{"compound": "Al7CrO12", "space_group": "R-3", "system": "(12-32)-oriented surface", "method": "r²SCAN", "surface energy [J/m2]": 2.0}
{"compound": "HfW2C2", "space_group": "R-3m", "method": "r²SCAN", "density [g/cm³]": 15.35, "energy above competing phases [meV/atom]": 99, "cohesive energy [eV/atom]": 7.91, "states at Fermi level [per eV per atom]": 0.43}
{"compound": "AgZn3ScO5", "space_group": "R3m", "method": "r²SCAN", "density [g/cm³]": 5.64, "energy above competing phases [meV/atom]": 2, "cohesive energy [eV/atom]": 4.51}
{"compound": "Hf2TaAlC2", "space_group": "P6_3/mmc", "system": "He interstitial", "method": "r²SCAN", "change of the cell's net moment with one He atom added [μB]": 0.00}
{"compound": "Mg24PN15", "space_group": "R-3", "method": "r²SCANh", "volume [Å³/atom]": 13}
{"compound": "Ga4Al12SiAs15", "space_group": "I-43m", "method": "r²SCAN", "shear modulus [GPa]": 38, "Young's modulus [GPa]": 97}
{"compound": "ScPdSn", "space_group": "P-62c", "method": "r²SCAN", "density [g/cm³]": 7.70, "energy above competing phases [meV/atom]": -37, "cohesive energy [eV/atom]": 4.68, "states at Fermi level [per eV per atom]": 0.33}
{"compound": "CsBaTa3Ru8In2Sn5", "space_group": "Pmmm", "method": "r²SCAN+rVV10", "magnetic moment [μB/atom]": 0.0}
{"compound": "PdHfS2", "space_group": "P3m1", "method": "r²SCAN", "shear modulus [GPa]": 26, "Young's modulus [GPa]": 73}
{"compound": "Tb3Ni4P4", "space_group": "Immm", "system": "(107)-oriented surface, spin-unpolarized", "method": "r²SCAN", "surface energy [J/m2]": 1.4}
{"compound": "Ag2PbP2", "space_group": "Cmcm", "system": "no spin", "method": "r²SCAN", "formation energy [eV/atom]": 0.1}
{"compound": "CoNi2", "space_group": "Cmcm", "system": "(001)-oriented surface", "method": "RPBE", "adsorption energy of O by RPBE [eV]": 0.17}